DFT results

- a-InGaZnO₄ model prepared by cooling at 3 K/ps, O atom (bonded to 1 In, 1 Ga and 2 Zn; to 1 In, 1 Ga and 1 Zn without the defect; 3.80 Å from the defect) at an O vacancy (charge 0; the missing O was bonded to 1 In and 2 Ga; nearest metals Ga at 1.7 Å, In at 1.9 Å, Ga at 2.4 Å, In at 3.3 Å and Ga at 3.4 Å): HSE06 on r2SCAN geometries (remark: such values missed their lab check; a learned potential made the glass) quadrupole coupling C_Q of ¹⁷O -2.34 MHz